DFT results

When the interface between TiN(001) and rock salt-type SrO(001) is calculated with r2SCAN+rVV10 with HSE06 band edges, the Φ_Bn is 1.37 eV.

We ran r2SCAN+rVV10 with HSE06 band edges on P3₁21 BaZnO₂(10-10) with a P-3m1 PdTe₂(0001) overlayer (remark: this method failed a lab check: a barrier's change between two metals on one substrate) and found that its Φ_Bn is 1.55 eV and its Φ_Bp is 2.43 eV.

We ran r2SCAN with HSE06 band edges on Ti on GaSb(110) (remark: this method failed a lab check: a barrier's change between two contacts on one III–V crystal; this method failed a lab check: a barrier's change between two nitrides or other such compounds on Si or Ge) and found that its Φ_Bn is 0.246 eV and its Φ_Bp is 0.291 eV.

When Fm-3m Pt(100) on Pnnm OsP2(101) is calculated with r2SCAN+rVV10 with HSE06 band edges (remark: this method failed a lab check: a barrier's change between two metals on one substrate), the Φ_Bn is 0.863 eV and the Φ_Bp is 0.514 eV.

When Pmn2₁ Cu₂MgSiSe₄(010) with a P-6m2 WC(11-20) overlayer is calculated with r2SCAN+rVV10 with HSE06 band edges (remark: this method failed a lab check: a barrier's change between two metals on one substrate), the Φ_Bn is 1.36 eV and the Φ_Bp is 0.759 eV.

When Pmmn Ag3Sn(001) on Pmc21 ScAlN2(100) [wurtzite (11-20)] is calculated with r2SCAN+rVV10 with HSE06 band edges (remark: this method failed a lab check: a barrier's change between two metals on one substrate), the Φ_Bn is 2.61 eV and the Φ_Bp is 1.60 eV.

We ran r2SCAN+rVV10 with HSE06 band edges on P6₃mc CdSe(10-10) with a P6/mmm YGa₂(11-20) overlayer (remark: this method failed a lab check: a barrier's change between two metals on one substrate) and found that its Φ_Bn is 0.0890 eV and its Φ_Bp is 1.37 eV.

We ran r2SCAN+rVV10 with HSE06 band edges on F-43m BAs(110) with a Fm-3m CoSi₂(111) overlayer (remark: this method failed a lab check: a barrier's change between two metals on one substrate) and found that its Φ_Bn is 1.27 eV and its Φ_Bp is 0.483 eV.

When P4₂/mnm TiO₂(100) with a Fm-3m ThGe(100) overlayer is calculated with r2SCAN+rVV10 with HSE06 band edges (remark: this method failed a lab check: a barrier's change between two metals on one substrate), the Φ_Bn is 0.469 eV and the Φ_Bp is 2.91 eV.

As measured, Pt on HfO2 has a Schottky barrier for electrons of 3.3 eV (film, from band gap minus valence band offset, XPS). We ran r2SCAN+rVV10 with HSE06 band edges on the interface between Pt(001) and HfO₂(101) (tetragonal zirconia type) and found that its Φ_Bn is 3.14 eV.

We ran r2SCAN with HSE06 band edges on Ho on InGaP2(001) (remark: this method failed a lab check: a barrier's change between two contacts on one III–V crystal; this method failed a lab check: a barrier's change between two nitrides or other such compounds on Si or Ge; 4f levels left out) and found that its Φ_Bn is 0.273 eV and its Φ_Bp is 1.46 eV.

When I4₁/a CaZnF₄(101) with a P6₃/mmc Nd(0001) overlayer, coincidence cell 2 is calculated with r2SCAN+rVV10 with HSE06 band edges (remark: this method failed a lab check: a barrier's change between two metals on one substrate; 4f levels left out), the Φ_Bn is 0.850 eV and the Φ_Bp is 6.97 eV.